Simulation summary

crystal & case & theory & remark & result \\
\hline
loss of one H atom from adsorbed CH3CH(CH3)OH to the Mo(110) surface, leaving CH3CH(CH2)OH* and H*, at a CH2CHCHCH2 precoverage of 1.8 per nm² & 1.12 nm² cell & harmonic transition-state theory on r2SCAN+rVV10//rev-vdW-DF2 & the same calculation in rev-vdW-DF2 missed its lab check on clean surfaces' barriers; the layer has a lower arrangement that the search missed; may be too fast, as any rise to the separated fragments isn't counted & log10 of the forward rate constant in s⁻¹ (200 °C) 7.0; log10 of the forward rate constant in s⁻¹ (300 °C) 7.9; log10 of the forward rate constant in s⁻¹ (400 °C) 8.6 \\
reaction HfH(NH2)CpCl2* → HfHCpCl2* + NH2* on Hf/N-terminated HfN(100) & - & harmonic transition-state theory on r2SCAN+rVV10//rev-vdW-DF2 & the same calculation in rev-vdW-DF2 missed its lab check on barriers & log10 of the forward rate constant in s⁻¹ (200 °C) 4.1; log10 of the forward rate constant in s⁻¹ (300 °C) 5.6; log10 of the forward rate constant in s⁻¹ (400 °C) 6.6; log10 of the backward rate constant in s⁻¹ (300 °C, per site at unit coverages) 7.0 \\
SiHCl3* → SiHCl2* + Cl* on F-precovered, Si-terminated NbSi2(10-12) (11.7 F/nm²) & 1.53 nm² cell & harmonic transition-state theory on RPBE//rev-vdW-DF2 & the surface itself rearranges; the layer rearranges into a lower form than its reference; the layer has a lower arrangement that the search missed; the barrier may be too high, as the path starts above the reactants' lowest state; counts from the reactant's rearranged layer; the top may be too high, as its layer is in a higher form than the reactant's; may include a further rebuilding of the surface; the reactant is unbound in this method, so this means little & log10 of the forward rate constant in s⁻¹ (200 °C) -9.4; log10 of the forward rate constant in s⁻¹ (300 °C) -5.7; log10 of the forward rate constant in s⁻¹ (400 °C) -3.1 \\
formation of Al(CH3)2* and CH3* from Al(CH3)3* on the (10-15) facet of Ru already carrying 7.4 CH3* per nm² & 1.35 nm² cell & harmonic transition-state theory on optB88-vdW//rev-vdW-DF2 & the same calculation in rev-vdW-DF2 missed its lab check on clean surfaces' barriers; a bond is so stretched that an adsorbate may be little more than its pieces; the layer rearranges into a higher form than its reference, and a lower one may exist; an adsorbed state may be short-lived; may be too fast, as any rise to the separated fragments isn't counted & log10 of the forward rate constant in s⁻¹ (200 °C) 11.4; log10 of the forward rate constant in s⁻¹ (300 °C) 11.6; log10 of the forward rate constant in s⁻¹ (400 °C) 11.8 \\
the reaction Ir(MeCp)(chd)* → Ir(MeCp)* + chd* on Ir(211) precovered with 5.5 H per nm² & 1.82 nm² cell, chd: 1,3-cyclohexadiene & harmonic transition-state theory on r2SCAN+rVV10//rev-vdW-DF2 & the same calculation in rev-vdW-DF2 missed its lab check on clean surfaces' barriers; an adsorbate's ring lies on the surface, and has nearly left its metal; may be too fast, as any rise to the separated fragments isn't counted & log10 of the forward rate constant in s⁻¹ (200 °C) 9.5; log10 of the forward rate constant in s⁻¹ (300 °C) 10.1; log10 of the forward rate constant in s⁻¹ (400 °C) 10.5 \\
HCOOH* → HCO* + OH* on Pt(111) & - & harmonic transition-state theory on optB88-vdW//rev-vdW-DF2 & the same calculation in rev-vdW-DF2 missed its lab check on barriers & log10 of the forward rate constant in s⁻¹ (200 °C) 3.1; log10 of the forward rate constant in s⁻¹ (300 °C) 4.6; log10 of the forward rate constant in s⁻¹ (400 °C) 5.7; log10 of the backward rate constant in s⁻¹ (300 °C, per site at unit coverages) 9.8; log10 of the reaction probability per collision from the gas (300 °C) -6.4 \\
the reaction N2O* → NO* + N* on Rh(111) precovered with 1.3 hfac per nm² & 1.57 nm² cell, hfac: hexafluoroacetylacetonate & harmonic transition-state theory on rev-vdW-DF2 & this method missed its lab check on clean surfaces' barriers & log10 of the forward rate constant in s⁻¹ (200 °C) 10.8; log10 of the forward rate constant in s⁻¹ (300 °C) 11.1; log10 of the forward rate constant in s⁻¹ (400 °C) 11.3; log10 of the backward rate constant in s⁻¹ (300 °C, per site at unit coverages) -5.6; log10 of the reaction probability per collision from the gas (300 °C, if the layer doesn't block it) -1.0 \\
dissociation of adsorbed SiH3N(CH3)2 into adsorbed N(CH3)2 and SiH3 on the Si-terminated (111) surface of C54 TiSi2 carrying 8.8 CH3 per nm² & 1.36 nm² cell & harmonic transition-state theory on optB88-vdW//rev-vdW-DF2 & the same calculation in rev-vdW-DF2 missed its lab check on clean surfaces' barriers; the surface itself rearranges; an adsorbed state may be short-lived; it may split as it lands; the barrier may be far too high, as the path may not begin at the reactant's lowest pose; the layer rearranges into a higher form than its reference, and a lower one may exist; may include a further rebuilding of the surface; the barrier may be far too high, as the top wasn't joined to the reactant; no saddle, as the path falls straight to the products; may be too fast, as any rise to the separated fragments isn't counted & log10 of the forward rate constant in s⁻¹ (200 °C) -16.6; log10 of the forward rate constant in s⁻¹ (300 °C) -12.1; log10 of the forward rate constant in s⁻¹ (400 °C) -8.9 \\
SiHBr2(ads) → SiHBr(ads) + Br(ads) on the W(110) surface & - & harmonic transition-state theory on RPBE//rev-vdW-DF2 & - & log10 of the forward rate constant in s⁻¹ (200 °C) 12.1; log10 of the forward rate constant in s⁻¹ (300 °C) 12.1; log10 of the forward rate constant in s⁻¹ (400 °C) 12.2; log10 of the backward rate constant in s⁻¹ (300 °C, per site at unit coverages) 2.5 \\
the reaction Al(CH3)3* + ZrI4* → Al(CH3)3I* + ZrI3* on Al-terminated D023-ZrAl3(110) & - & harmonic transition-state theory on RPBE//rev-vdW-DF2 & close to its periodic image, so may depend on the cell's size; the path's real top is probably higher; only an estimate, as no saddle converged & log10 of the forward rate constant in s⁻¹ (200 °C, per site at unit coverages) -10.1; log10 of the forward rate constant in s⁻¹ (300 °C, per site at unit coverages) -6.3; log10 of the forward rate constant in s⁻¹ (400 °C, per site at unit coverages) -3.7 \\
Co(CH2CHCH2)(CO)3* → Co(CH2CHCH)(CO)3* + H* on I-precovered, Si-terminated CoSi2(111) (6.1 I/nm²) & 1.49 nm² cell & harmonic transition-state theory on RPBE//rev-vdW-DF2 & the barrier may be far too high, as the path may not begin at the reactant's lowest pose; the layer rearranges into a higher form than its reference, and a lower one may exist; the search may have missed a lower arrangement of the layer; may be too fast, as any rise to the separated fragments isn't counted; the reactant is unbound in this method, so this means little & log10 of the forward rate constant in s⁻¹ (200 °C) -15.9; log10 of the forward rate constant in s⁻¹ (300 °C) -10.9; log10 of the forward rate constant in s⁻¹ (400 °C) -7.5 \\
step HBr* → Br* + H* on the Si-terminated Mo3Si(110) surface with a Br precoverage of 7.4 nm⁻² & 1.35 nm² cell & harmonic transition-state theory on rev-vdW-DF2 & this method missed its lab check on clean surfaces' barriers; the layer rearranges into a higher form than its reference, and a lower one may exist & log10 of the forward rate constant in s⁻¹ (200 °C) 2.1; log10 of the forward rate constant in s⁻¹ (300 °C) 3.9; log10 of the forward rate constant in s⁻¹ (400 °C) 5.2; log10 of the backward rate constant in s⁻¹ (300 °C, per site at unit coverages) 4.2; log10 of the reaction probability per collision from the gas (300 °C, if the layer doesn't block it) -8.5 \\
the reaction TiI4* → TiI3* + I* on Al-terminated Al3Ti(110) precovered with 17.1 H per nm² & 1.4 nm² cell & harmonic transition-state theory on r2SCAN+rVV10//rev-vdW-DF2 & the same calculation in rev-vdW-DF2 missed its lab check on clean surfaces' barriers; the surface itself rearranges; the layer rearranges into a higher form than its reference, and a lower one may exist; an adsorbed state may be short-lived; it may split as it lands; the search may have missed a lower arrangement of the layer; may be too fast, as any rise to the separated fragments isn't counted & log10 of the forward rate constant in s⁻¹ (200 °C) 12.4; log10 of the forward rate constant in s⁻¹ (300 °C) 12.4; log10 of the forward rate constant in s⁻¹ (400 °C) 12.4 \\
the reaction SiHCl3* → SiHCl2* + Cl* on Si-terminated NiSi2(111) precovered with 8.7 Cl per nm² & 1.15 nm² cell & harmonic transition-state theory on RPBE//rev-vdW-DF2 & the surface itself rearranges; the barrier may be too high, as the path starts above the reactants' lowest state; the layer rearranges into a higher form than its reference, and a lower one may exist; the reactant is unbound in this method, so this means little & log10 of the forward rate constant in s⁻¹ (200 °C) -34.6; log10 of the forward rate constant in s⁻¹ (300 °C) -26.6; log10 of the forward rate constant in s⁻¹ (400 °C) -20.9 \\
bond cleavage in CH2CH* to yield CH2* and CH* on the Si-terminated HfSi(210) slab (bulk cell with b < c < a) & - & harmonic transition-state theory on r2SCAN+rVV10//rev-vdW-DF2 & the same calculation in rev-vdW-DF2 missed its lab check on barriers & log10 of the forward rate constant in s⁻¹ (200 °C) -4.6; log10 of the forward rate constant in s⁻¹ (300 °C) -1.5; log10 of the forward rate constant in s⁻¹ (400 °C) 0.8; log10 of the backward rate constant in s⁻¹ (300 °C, per site at unit coverages) -3.0 \\
CH3CH* → CH3* + CH* on the Al/Cu-terminated η2-CuAl(001) surface, indexed with b < c < a & - & harmonic transition-state theory on RPBE//rev-vdW-DF2 & - & log10 of the forward rate constant in s⁻¹ (200 °C) -9.3; log10 of the forward rate constant in s⁻¹ (300 °C) -5.4; log10 of the forward rate constant in s⁻¹ (400 °C) -2.6; log10 of the backward rate constant in s⁻¹ (300 °C, per site at unit coverages) -6.8 \\
decomposition of adsorbed Al(CH3CH(CH2)CH3)Cl2 to surface-bound Al(CH3CH(CH2)CH3)Cl and one Cl adatom on the Al-terminated (100) surface of NiAl & - & harmonic transition-state theory on r2SCAN+rVV10//rev-vdW-DF2 & the same calculation in rev-vdW-DF2 missed its lab check on barriers & log10 of the forward rate constant in s⁻¹ (200 °C) 10.1; log10 of the forward rate constant in s⁻¹ (300 °C) 10.6; log10 of the forward rate constant in s⁻¹ (400 °C) 11.0; log10 of the backward rate constant in s⁻¹ (300 °C, per site at unit coverages) 10.6; log10 of the reaction probability per collision from the gas (300 °C) 0.0 \\
loss of one H atom from adsorbed RuH(PF3)2 to the Al/Ru-terminated RuAl(110) surface, leaving Ru(PF3)2* and H* & - & harmonic transition-state theory on rev-vdW-DF2 & this method missed its lab check on barriers; the saddle has no imaginary mode on a rigid slab & log10 of the forward rate constant in s⁻¹ (200 °C) 12.6; log10 of the forward rate constant in s⁻¹ (300 °C) 12.6; log10 of the forward rate constant in s⁻¹ (400 °C) 12.6 \\
cleavage of SiH3CH3* into SiH2CH3* + H* on a tetragonal MoSi2(112) slab terminated by Si and pre-covered by 6.5 CH3 per nm² & 1.24 nm² cell & harmonic transition-state theory on RPBE//rev-vdW-DF2 & the surface itself rearranges; the layer rearranges into a lower form than its reference; the layer has a lower arrangement that the search missed; the barrier may be far too high, as the path may not begin at the reactant's lowest pose; counts from the reactant's rearranged layer; the top may be too high, as its layer is in a higher form than the reactant's; may include a further rebuilding of the surface; the barrier may be far too high, as the top wasn't joined to the reactant; no saddle, as the path falls straight to the products; the reactant is unbound in this method, so this means little & log10 of the forward rate constant in s⁻¹ (200 °C) -6.1; log10 of the forward rate constant in s⁻¹ (300 °C) -3.2; log10 of the forward rate constant in s⁻¹ (400 °C) -1.2 \\
the reaction CH2NH2* → CHNH2* + H* on Al/Cu-terminated θ-CuAl2(101) & - & harmonic transition-state theory on optB88-vdW//rev-vdW-DF2 & the same calculation in rev-vdW-DF2 missed its lab check on barriers & log10 of the forward rate constant in s⁻¹ (200 °C) -0.6; log10 of the forward rate constant in s⁻¹ (300 °C) 1.7; log10 of the forward rate constant in s⁻¹ (400 °C) 3.4; log10 of the backward rate constant in s⁻¹ (300 °C, per site at unit coverages) 5.8 \\
SiH2I2* → SiH2I* + I* on Br-precovered, Si-terminated TaSi2(10-12) (7.9 Br/nm²) & 1.53 nm² cell & harmonic transition-state theory on r2SCAN+rVV10//rev-vdW-DF2 & the same calculation in rev-vdW-DF2 missed its lab check on clean surfaces' barriers; the surface itself rearranges; an adsorbed state may be short-lived; it may split as it lands; the layer has a lower arrangement that the search missed; the layer rearranges into a higher form than its reference, and a lower one may exist; may include a further rebuilding of the surface; only an estimate, as no saddle converged & log10 of the forward rate constant in s⁻¹ (200 °C) -17.5; log10 of the forward rate constant in s⁻¹ (300 °C) -12.3; log10 of the forward rate constant in s⁻¹ (400 °C) -8.8 \\
bond scission in CH2C(CH2)NC(CH2)N* to give CH2C(CH2)N* and CH2CN* on NiSi(010) with a mixed Ni–Si termination (axis convention b < a < c) & - & harmonic transition-state theory on rev-vdW-DF2 & this method missed its lab check on barriers; the surface itself rearranges; the barrier may be too low, as DFT didn't follow the whole path & log10 of the forward rate constant in s⁻¹ (200 °C) 7.1; log10 of the forward rate constant in s⁻¹ (300 °C) 8.3; log10 of the forward rate constant in s⁻¹ (400 °C) 9.2 \\
SiCl2(CH3)2* → SiCl2CH3* + CH3* on Cu(111) & - & harmonic transition-state theory on rev-vdW-DF2 & this method missed its lab check on barriers & log10 of the forward rate constant in s⁻¹ (200 °C) -13.0; log10 of the forward rate constant in s⁻¹ (300 °C) -8.4; log10 of the forward rate constant in s⁻¹ (400 °C) -5.2; log10 of the backward rate constant in s⁻¹ (300 °C, per site at unit coverages) -4.3; log10 of the reaction probability per collision from the gas (300 °C) -21.1 \\
SiHCl3* ⟶ SiCl3* + H* on a 7.6 nm⁻² Cl-precovered, Si-terminated RhSi(011) surface (MnP type, b < a < c) & 1.58 nm² cell & harmonic transition-state theory on r2SCAN+rVV10//rev-vdW-DF2 & the same calculation in rev-vdW-DF2 missed its lab check on clean surfaces' barriers; the layer rearranges into a higher form than its reference, and a lower one may exist; may be too fast, as any rise to the separated fragments isn't counted & log10 of the forward rate constant in s⁻¹ (200 °C) 1.3; log10 of the forward rate constant in s⁻¹ (300 °C) 3.0; log10 of the forward rate constant in s⁻¹ (400 °C) 4.2; log10 of the reaction probability per collision from the gas (300 °C, if the layer doesn't block it) -10.3 \\